According to HSE06, an Y-on-Ta antisite (YTa) in M'-yttrium tantalate (remark: further charges may be stable) has an E(0/−) - E_VBM of 1.12 eV, an E_CBM - E(0/−) of 4.56 eV, an E(−/2−) - E_VBM of 1.41 eV and an E_CBM - E(−/2−) of 4.27 eV.